Calculated properties

Q: What does PBEsol ΔSCF on HSE06 geometries give for an Al atom (bonded to 3 N at 1.87 to 1.90 Å; 1.9 Å from the defect's centre; 6.2 Å into the Al0.25Ga0.75N from the interface at the N face (000-1) of GaN) at an N vacancy (charge 0; spin moment 1 μB; 6.1 Å into the Al0.25Ga0.75N from the interface at the Ga face (0001) of GaN) in a stack of pseudomorphic Al0.25Ga0.75N on GaN(0001) (remark: atoms' shifts narrowly missed their lab check; one small model of the interface; the alloy is an ordered stand-in; includes a move of the unpaired electrons, which photoemission may not show; the frozen core made Al's shifts 12% off in test molecules)?
A: The final-state (screening) part of the Al 2p shift (relative to the mean line inside the Al0.25Ga0.75N without the defect) is -0.59 eV.